DFT results

## shimazakiite-4O (Ca2B2O5), (001) slab, terminated by O over Ca
DFT (r2SCAN) results
occupied surface-state level above the bulk VBM: 0.36 eV
energy separation of unfilled surface states below the conduction-band bottom: 0.21 eV
mean tensile surface stress (τ_11 + τ_22)/2: 0.9 N/m

## (130) monoclinic SiO2 surface (C2/m, no. 12), terminated by O over Si
DFT (r2SCAN) results
occupied surface-state level above the bulk VBM: 1.84 eV
energy separation of unfilled surface states below the conduction-band bottom: 0.59 eV
mean tensile surface stress (τ_11 + τ_22)/2: 0.6 N/m

## monoclinic Y3BiO3 (yttrium bismuth oxide) (C2/m, no. 12), (001) slab, terminated by Y over O
DFT (r2SCAN) results
occupied surface-state level above the bulk VBM: 0.23 eV
mean tensile surface stress (τ_11 + τ_22)/2: -0.2 N/m

## (101) triclinic BaS2O7 surface (P-1, no. 2), terminated by O over O
DFT (r2SCAN) results
occupied surface-state level above the bulk VBM: 0.49 eV
mean tensile surface stress (τ_11 + τ_22)/2: 0.5 N/m

## orthorhombic Al2TiO5 (aluminum titanium oxide) (Cmc21, no. 36), (010) slab, terminated by O over O and Ti
DFT (r2SCAN) results
occupied surface-state level above the bulk VBM: 0.39 eV
energy separation of unfilled surface states below the conduction-band bottom: 0.17 eV
mean tensile surface stress (τ_11 + τ_22)/2: 0.8 N/m

## monoclinic ZnRhF5 (zinc rhodium fluoride) (C2/c, no. 15), (11-1) slab, terminated by a half-occupied layer of Rh over F
DFT (r2SCAN) results
occupied surface-state level above the bulk VBM: 0.25 eV
energy separation of unfilled surface states below the conduction-band bottom: 0.87 eV
mean tensile surface stress (τ_11 + τ_22)/2: -0.5 N/m

## (001) monoclinic Ti(CO3)2 surface (P21/c, no. 14), terminated by a half-occupied layer of O over C, 2 O, Ti, 2 O, C and 2 O
DFT (r2SCAN) results
occupied surface-state level above the bulk VBM: 0.80 eV
mean tensile surface stress (τ_11 + τ_22)/2: -0.1 N/m

## (105) tetragonal Ba2Ag2NiO2Se2 surface (I4/mmm, no. 139), terminated by a half-occupied layer of O over Ag
DFT (r2SCAN) results
occupied surface-state level above the bulk VBM: 0.27 eV
mean tensile surface stress (τ_11 + τ_22)/2: -0.4 N/m

## (11-1) M'-YbTaO4 surface, terminated by O over 2 O
DFT (r2SCAN) results
occupied surface-state level above the bulk VBM: 0.11 eV
mean tensile surface stress (τ_11 + τ_22)/2: 2.7 N/m

## monoclinic La2O2(O2) (C2/m, no. 12), (201) slab, terminated by O over La
DFT (r2SCAN) results
occupied surface-state level above the bulk VBM: 0.43 eV
mean tensile surface stress (τ_11 + τ_22)/2: 1.6 N/m

## hexagonal CaAl12O19 (calcium aluminum oxide) (P63mc, no. 186), (10-10) slab, terminated by Ca (out of CaAl6O2) over O, a half-occupied layer of O, Al6O2 (out of CaAl6O2) and 2 O
DFT (r2SCAN) results
occupied surface-state level above the bulk VBM: 0.22 eV
energy separation of unfilled surface states below the conduction-band bottom: 1.09 eV
mean tensile surface stress (τ_11 + τ_22)/2: 2.9 N/m

## (021) monoclinic C2H4LiO5P surface (P21/c, no. 14), terminated by a half-occupied layer of H over LiO
r2SCAN+rVV10 results
occupied surface-state level above the bulk VBM: 0.20 eV
energy separation of unfilled surface states below the conduction-band bottom: 0.17 eV
mean tensile surface stress (τ_11 + τ_22)/2: 0.1 N/m

## orthorhombic YAlS3 (yttrium aluminum sulfide) (Pnma, no. 62), (121) slab, terminated by 3 S over S
DFT (r2SCAN) results
occupied surface-state level above the bulk VBM: 0.42 eV
mean tensile surface stress (τ_11 + τ_22)/2: 1.0 N/m

## CsGaTe2 (C2/c), (110) surface, ending in 2 Te over Ga
r2SCAN+rVV10 results
occupied surface-state level above the bulk VBM: 0.19 eV
energy separation of unfilled surface states below the conduction-band bottom: 0.18 eV
mean tensile surface stress (τ_11 + τ_22)/2: 0.0 N/m

## (10-14) kutnohorite CaMn(CO3)2 surface, terminated by O over O and CaMnC2O2
r2SCAN+U results
occupied surface-state level above the bulk VBM: 0.19 eV
mean tensile surface stress (τ_11 + τ_22)/2: 1.2 N/m

## orthorhombic Al5O6(BO3) (Cmc21, no. 36), (010) slab, terminated by Al over a half-occupied layer of O, B, a half-occupied layer of O and 2 Al
DFT (r2SCAN) results
occupied surface-state level above the bulk VBM: 0.77 eV
mean tensile surface stress (τ_11 + τ_22)/2: 2.5 N/m

## TiSn4O10 (P-1), (-112) surface, ending in 5 O over Ti2Sn8O10
DFT (r2SCAN) results
occupied surface-state level above the bulk VBM: 0.31 eV
energy separation of unfilled surface states below the conduction-band bottom: 0.74 eV
mean tensile surface stress (τ_11 + τ_22)/2: 0.8 N/m

## (101) tetragonal BiCuOSe surface (P4/nmm, no. 129), terminated by Se over CuO
DFT (r2SCAN) results
occupied surface-state level above the bulk VBM: 0.46 eV
mean tensile surface stress (τ_11 + τ_22)/2: -0.1 N/m

## PrPS4 (I41/acd), (101) surface, ending in 3 S over 2 S
DFT (r2SCAN) results
remark: 4f levels left out
occupied surface-state level above the bulk VBM: 0.10 eV
mean tensile surface stress (τ_11 + τ_22)/2: -0.1 N/m

## (011) y-Y2Si2O7 surface, terminated by O over O
DFT (r2SCAN) results
occupied surface-state level above the bulk VBM: 0.72 eV
energy separation of unfilled surface states below the conduction-band bottom: 0.60 eV
mean tensile surface stress (τ_11 + τ_22)/2: 0.2 N/m

## cubic BiRhS (bismuth rhodium sulfide) (P213, no. 198), (100) slab, terminated by BiS over Rh
DFT (r2SCAN) results
occupied surface-state level above the bulk VBM: 0.20 eV
energy separation of unfilled surface states below the conduction-band bottom: 0.16 eV
mean tensile surface stress (τ_11 + τ_22)/2: 0.0 N/m

## (110) orthorhombic Na3LiP2O7 surface (C2221, no. 20), terminated by Na over O (out of LiO), Li (out of LiO), O and NaPO
DFT (r2SCAN) results
occupied surface-state level above the bulk VBM: 0.38 eV
energy separation of unfilled surface states below the conduction-band bottom: 0.77 eV
mean tensile surface stress (τ_11 + τ_22)/2: -0.4 N/m

## boron subarsenide (B6As), (10-11) slab, terminated by As over B
DFT (r2SCAN) results
occupied surface-state level above the bulk VBM: 0.83 eV
energy separation of unfilled surface states below the conduction-band bottom: 0.63 eV
mean tensile surface stress (τ_11 + τ_22)/2: 3.4 N/m

## MgSc2O4 (Fd-3m), (100) surface, ending in half a plane of Mg over Sc2O4
DFT (r2SCAN) results
occupied surface-state level above the bulk VBM: 0.50 eV
mean tensile surface stress (τ_11 + τ_22)/2: 0.3 N/m